Simulation summary

## gaseous WO, name: tungsten monoxide
r2SCAN-D4//ωB97X-D3(BJ) results
remark: not checked against measurements; includes a large, rough spin-orbit shift; a ground state's spin is unsure
vertical electron affinity (VEA): 1.07 eV
adiabatic electron affinity (EA_a): 1.16 eV

## gaseous SnFI3, name: fluorotriiodotin
r2SCAN-D4//ωB97X-D3(BJ) results
remark: not checked against measurements; probably a little low, as the bonds to iodine come out too short
vertical electron affinity (VEA): 1.75 eV
E(neutral) − E(anion) at the anion's equilibrium geometry: 3.22 eV

## gaseous SnBr2I, name: dibromoiodotin
B2GP-PLYP-D3(BJ)//ωB97X-D3(BJ) results
remark: not checked against measurements; probably a little low, as the bonds to iodine come out too short
vertical electron affinity (VEA): 3.24 eV
E(neutral) − E(anion) at the anion's equilibrium geometry: 4.24 eV

## gaseous CoI(CO), name: carbonyliodocobalt
r2SCAN-D4//ωB97X-D3(BJ) results
remark: not checked against measurements; probably a little low, as the bonds to iodine come out too short
vertical electron affinity (VEA): 1.74 eV
E(neutral) − E(anion) at the anion's equilibrium geometry: 2.18 eV